Computed values

Task: estimate the LDA result for In4Ta3NbO16 (C2).
Answer: calculated band gap 3.09 eV

Q: What does HSE give for the (110) surface of BaAg2Sb2 (P4/nmm) (4.8 Å film)?
A: The calculated band gap is 0.00 eV.

Q: What does HISS give for a (110)-oriented surface of orthorhombic Al2NP (No. 26) (15.1 Å thick)?
A: The calculated band gap is 2.66 eV.

Q: What does r²SCAN give for a (100)-oriented surface of tetragonal Ge2LaNiPd (No. 129) (6.3 Å thick)?
A: The calculated band gap is 0.00 eV.

Q: What does HISS give for V2Fe (P-3m1)?
A: The calculated band gap is 0.00 eV.

Experiment gives ZrS2 (P-3m1) a band gap of 1.82 eV.
Q: What does r²SCAN give for monoclinic ZrS2 (zirconium disulphide) (No. 11)?
A: The calculated band gap is 1.34 eV.

Q: What does HISS give for the (010) surface of K2Li3Br5 (C2/m) (6.3 Å film)?
A: The calculated band gap is 5.44 eV.

Task: estimate the HSE03 result for the (010) surface of La8CuSn2 (P-1) (19.3 Å film).
Answer: calculated band gap 0.00 eV

Task: estimate the r2SCAN+SOC result for a (11-20)-oriented surface of hexagonal CaIn2LaRh4 (No. 187) (11.3 Å thick).
Answer: calculated band gap 0.00 eV

Q: What does LDA give for cubic CrH6Sc2 (No. 225)?
A: The calculated band gap is 0.52 eV.

Q: What does r2SCANh+SOC give for MgHgZn2SeS3 (Cm)?
A: The calculated band gap is 2.34 eV.

Task: estimate the HISS result for a two-dimensional structure of monoclinic ordered Sn0.8Ge0.2S0.8Se1.2 (No. 8) (1 ML).
Answer: calculated band gap 1.57 eV